First-principles data

We ran r2SCAN-D4/SMD//B3LYP-D4 on the Sn(OH)3-NHSn(OH)3 + H3PO4 reaction in water (Sn–N cleavage, cluster model of an oxidized Sn nitride surface) (3 added explicit waters, c(etchant) = 1 mol/L, via initial addition of the new group to the metal) (remark: this method missed its lab check; includes the metal's uptake of water; the metal may hold too few waters; forms with a further bridge, which can be much lower, were left out) and found that its reactant-complex free energy at 25 °C, referenced to the free reactants is -85.7 kJ/mol, its free energy of the Sn–O bond-forming transition state TS1 relative to the isolated reactants at 25 °C is -73.9 kJ/mol, its Gibbs free energy of the intermediate (bond intact, new non-water ligand on the metal) relative to the separated reactants at 25 °C is -137.5 kJ/mol and its Gibbs free energy change from the separated reactants to the product complex at 25 °C is -107.0 kJ/mol.

When ScOs2 (P63/mmc) is calculated with RPBE (remark: not checked against measurements), the (ħω_p,a)² is 9.22 eV² and the ħ²ω_p² (Drude, E ∥ c) is 28.5 eV².

When the reaction SiH2Cl2(g) → SiH2Cl* + Cl* (dissociative adsorption) at the two atoms of one dimer (bare Si and bare Si) on H-terminated Si(001)-(2×1) apart from the reaction site, with one subsurface Ga atom directly below the reaction site (2.36 nm² supercell) is calculated with transition-state theory on r2SCAN+rVV10 (remark: this method missed its lab check on barriers), the log10 k (s⁻¹) for barrier crossing from the adsorbed state, 800 °C is 10.1 and the log10 k (s⁻¹) for barrier crossing from the adsorbed state, 1000 °C is 10.4.

When HF on the bare InP(110) surface (undissociated, 0.68 molecules/nm²) is calculated with RPA+rSE@PBEsol//r2SCAN+rVV10 (remark: not checked against measurements), the energy of adsorption, negative when adsorption is favorable is -0.58 eV.

When the gas-phase reaction SnH2(NH3) → SnH2 + NH3 is calculated with CCSD(T)//PBE0-D3(BJ) (remark: not checked against measurements), the bond dissociation enthalpy at 298 K is 78.5 kJ/mol.

We ran PBEsol on Co (Fm-3m) (remark: not checked against measurements) and found that its area-normalized bulk ballistic conductance G_bal/A along [111] at room temperature is 1.64 ×10¹⁵ S/m².

We ran PBEsol on w-Al0.67Sc0.33N:La with La at 16.7% of cation sites ((0001) epitaxial film, biaxial strain of +1%, alloy modelled by one Al24Sc16La8N48 SQS, spatially uniform P reversal passing through hexagonal BN-like layers) (remark: the same calculation in r2SCAN+rVV10 missed its lab check; real films switch at far lower fields) and found that its Ec,int from the path's maximum slope, forward direction is 18.7 MV/cm and its Ec,int from the path's maximum slope, backward direction is 23.3 MV/cm.

When a neutral Si atom interacting with a neutral Pb atom in vacuum (lowest-lying state found, measured from the free-atom dissociation limit) is calculated with scalar-relativistic MP2 (remark: not checked against measurements), the interatomic potential energy U(r) at r = 0.5 Å is 1691.9 eV, the interatomic potential energy U(r) at r = 0.7 Å is 581.1 eV, the interatomic potential energy U(r) at r = 0.8 Å is 357.6 eV and the interatomic potential energy U(r) at r = 0.9 Å is 220.8 eV.

When an O atom (bonded to 2 In and 1 Zn; 3.91 Å from the defect) at interstitial H (charge -1; as a hydroxyl; nearest metals Zn at 2.4 Å, Ga at 2.7 Å, In at 2.8 Å, In at 2.9 Å and Zn at 3.3 Å) in a-InGaZnO4 is calculated with r2SCAN (remark: such values missed their lab check; a learned potential made the glass; metals trap two of the electrons, and in HSE06 such forms are almost never as stable as charge +1; includes a lasting rearrangement of the glass), the NQCC C_Q for ¹⁷O is 5.17 MHz and the asymmetry parameter η of the electric field gradient tensor is 0.49.

When an O atom (bonded to 2 In and 2 Zn; 3.19 Å from the defect) at an O vacancy holding one H (charge -1; as H on metal; the missing O was bonded to 1 In and 3 Zn; nearest metals Zn at 1.5 Å, Zn at 2.0 Å, Zn at 2.1 Å, In at 2.1 Å and In at 3.5 Å) in In-Zn-O in the amorphous phase (In:Zn at. ratio 1:3) is calculated with LAK on r2SCAN geometries (remark: such values missed their lab check; a learned potential made the glass; it may ionize in a larger cell; metals trap two of the electrons, and in HSE06 such forms are almost never as stable as charge +1), the NQCC C_Q for ¹⁷O is 2.77 MHz.

When one HF molecule in fluorosilicate glass (SiOF) with 7% F (modelled as Si36F8O68) (at one cell's lowest site, centred 2.65 Å from the nearest atom of the undisturbed glass, closest contact H to O 1.71 Å) is calculated with rev-vdW-DF2 on r2SCAN+rVV10 geometries (remark: not checked against measurements; the glass is a bond-switching model), the solution energy (relative to the free gas, negative if bound) is -0.42 eV.

We ran PBEsol on rutile TiO2 with 2 Sc for Ti and 1 O vacancy in 8 formula units (lowest arrangement found, (110) film clamped to the lattice of SnO2, space group Cm) (remark: not checked against measurements; for one orientation of the dopants) and found that its ω_min of the optical phonons at Γ (23-atom cell, nonanalytic term excluded) is 88 cm^-1 and its highest zone-centre optical phonon frequency in the 23-atom cell without LO-TO splitting is 788 cm^-1.

When AlH(CH3)Cl(ads) → Al(CH3)Cl(ads) + H(ads) on Al3Sc(111) with mixed Al/Sc termination is calculated with RPBE//rev-vdW-DF2 (remark: this method puts whole depositions too far uphill), the reaction energy at infinite separation of the adsorbed species is -0.40 eV.

When a surface Si atom (bonded to 3 N; 0.5 Å below the surface's top heavy atom; one of 9 alike) of beta-Si3N4 (0001) (clean surface) is calculated with r2SCAN ΔSCF on r2SCAN+rVV10 geometries (remark: its lab check passed, but had no case like this; the surface is metastable, as it has a lower form; less sure, as electrons probably drifted into a level that the hole pulls down), the vacuum-referenced Si 2p3/2 core-level binding energy calibrated against one experimental peak is 107.24 eV, the Si 2p3/2 binding energy shift relative to the substrate peak is 0.43 eV and the screening component of the substrate-referenced silicon 2p3/2 binding-energy shift is -0.13 eV.

When an In atom (neighbours O at 2.09, 2.13, 2.14, 2.16, 2.28 and 2.60 Å; nearest metal In at 3.23 Å) in a-In2O3 (quenched sample no. 4, free of defects) is calculated with HSE06 ΔSCF on r2SCAN geometries (remark: not checked against measurements; a learned potential made the glass), the In 3d binding energy relative to the average for indium in the defect-free film is 0.14 eV.

We ran r2SCAN+rVV10 on the reaction Hacac → C5H7O2* + H* (by C-H scission, with further changes of bonds; Hacac = acetylacetone (enol)) on clean (001) surface of C54-type TiSi2 (surface cell area 1.57 nm²) (remark: this method missed its lab check on barriers; the slab has a lower form) and found that its ΔE‡ (from the adsorbed state) is 1.50 eV and its ETS relative to the separated reactants is -0.95 eV.

When the reaction Ru(EtCp)2* → Ru(EtCp)* + (EtCp)* on Ru/Si-terminated CsCl-type RuSi(110) is calculated with rev-vdW-DF2 (remark: this method puts whole depositions too far uphill), the reaction energy at infinite separation of the adsorbed species is -0.88 eV.

When the reactant complex of the gas-phase reaction Hf(CH3)2Cp2 + Si(OH)2(OSiH3)2 → Hf(OSi(OH)(OSiH3)2)(CH3)2Cp + CpH (singlet; second reactant: a molecular model of a geminal silanol; surface modeled: silica) is calculated with ωB97X-D3(BJ), the Hf-C bond length (bond that breaks during the reaction) is 2.49 Å, the Mayer bond order of the Hf–C bond broken in the reaction is 1.75, the H-O bond length (bond that breaks during the reaction) is 0.97 Å, the Mayer bond order of the H–O bond broken in the reaction is 0.89, the Hf-O bond distance (bond that forms during the reaction) is 4.08 Å and the Mayer bond order (MBO) of the Hf–O bond created during the reaction is 0.00.

We ran r2SCAN on an O atom (bonded to 4 In; 3.47 Å from the defect) at interstitial H (charge -1; as H on metal; nearest metals In at 1.9 Å, In at 1.9 Å, Zn at 2.7 Å, In at 3.2 Å and In at 3.3 Å) in amorphous 3:2:1 indium-gallium-zinc oxide (remark: not checked against measurements; a learned potential made the glass; usually not the lowest form at this charge; without the cell's charged background, about 0.2 eV higher per unit of positive charge; with the core hole its sign may differ) and found that its ΔEB(O 1s, initial state) with respect to the pristine-film O average is -0.33 eV and its defect-induced initial-state shift in the O 1s binding energy of the same atom is -0.03 eV.

We ran r2SCAN on Ce-substituted Pca2₁ HfO2, 6.25% of cation sites ((001) film, εxx = εyy = +1%, single SQS cell (Hf30Ce2O64)) (remark: not checked against measurements) and found that its computed band gap (counting any defect levels) is 2.28 eV.

We ran RPBE//rev-vdW-DF2 on the reaction Ru(C6H6)(chd)* → Ru(cyclo[CH2CHCHCHCHCH])(C6H6)* + H* on Ru(0001) precovered with 10.1 H per nm² (1.59 nm² cell, chd: 1,3-cyclohexadiene) (remark: the search may have missed a lower arrangement of the layer; any barrier to entering the layer is left out) and found that its transition-state energy relative to the gas-phase reactant is 1.37 eV.

When the point defect B_i in wurtzite GaN (q = +3, n_def = 1 × 10²⁰ cm⁻³, no scattering by free carriers) is calculated with r2SCAN + T-matrix and Boltzmann transport (remark: this method missed its lab check on dopants that give free carriers; the defect's scattering is probably a little low), the 300 K lattice thermal conductivity k⊥c is 67.4 W m⁻¹ K⁻¹ and the lattice thermal conductivity along the c axis at room temperature is 72.2 W m⁻¹ K⁻¹.

We ran r2SCAN+rVV10 on HexSH adsorbed on bare TiN(100) (undissociated, 0.86 molecules/nm²) and found that its net atoms-in-molecules (Bader) charge on the adsorbate is -0.06 e and its change in work function on adsorption (ΔΦ) is -0.54 eV.

We ran ωB97X-D3(BJ) on the transition state of the gas-phase ligand exchange Ir(acac)(CO)2 + SiH2I2 → IrI(CO)2 + SiH2IOC(CH3)(CHC(CH3)(O)) (singlet path, step 1 of 2; acac: acetylacetonate) and found that its Si-O bond distance (bond that forms during the reaction) is 2.00 Å and its Mayer bond order (MBO) of the Si–O bond created during the reaction is 0.42.